Simulation summary

r2SCAN with HSE06 band edges run on zinc-blende ZnSe [F-43m], P on Zn's site, in the growth that favours it most, with chemical potentials relative to the elements of 0 eV for P and -1.5 eV for Zn (remark: not checked against measurements) finished: defect formation enthalpy with the Fermi energy at midgap = 2.14 eV
RPBE on rescaled rev-vdW-DF2 geometries run on N diffusion into the Si-terminated TaSi2(10-12) surface, 1.0 N atoms per nm², from the lowest-energy adsorption site to the lowest-energy subsurface site at depth ≤ 2.15 Å (remark: not checked against measurements) finished: overall activation energy (no ZPE) = 2.23 eV
RPBE + defect scattering theory run on yttrium monosilicide [#63], nitrogen in an interstitial position (remark: not checked against measurements) finished: orientationally averaged specific residual resistivity (dilute limit) = 38.6 μΩ cm per at.%
r2SCAN with spin–orbit coupling run on TaRhGe [#62], r2SCAN-relaxed structure, b < a < c finished: ballistic-limit conductance per cross-sectional area, current crossing the (111) plane = 0.115 ×10¹⁵ S/m²
r2SCAN+rVV10//rev-vdW-DF2 run on the reaction Co(tmeda)Cl2* + SiCl3* → Co(tmeda)Cl* + SiCl4* on Si-terminated CoSi2(111), tmeda: tetramethylethylenediamine (remark: the same calculation in rev-vdW-DF2 missed its lab check; close to its periodic image, so may depend on the cell's size; further bonds break past the saddle; the top lies below the separated reactants or products) finished: ETS − EIS, with the reactants adsorbed separately as the initial state = 0.00 eV
RPBE//rev-vdW-DF2 run on reaction Ir(cyclo[CCH2CH2CHCHCH2CH2CH])(Cp)* → Ir(Cp)* + cyclo[CCH2CH2CHCHCH2CH2CH]* on Ir(211) (remark: this method puts whole depositions too far uphill) finished: ΔrE for separately adsorbed species = -1.04 eV
PBE0-D3(BJ)//ωB97X-D3(BJ) run on electron-impact dissociative attachment of CF3CH2OCF2CHF2 gas forming CHF2CFOCH2CF3 and F⁻, parent molecule: 1,1,2,2-tetrafluoroethyl 2,2,2-trifluoroethyl ether (remark: not checked against measurements) finished: thermochemical threshold at 0 K = 1.84 eV
B2GP-PLYP-D3(BJ)//ωB97X-D3(BJ) run on the gas-phase dissociative ionization e⁻ + SiPh(OMe) → Si(OMe)⁺ + Ph + 2 e⁻ (remark: not checked against measurements) finished: thermochemical threshold at 0 K = 9.87 eV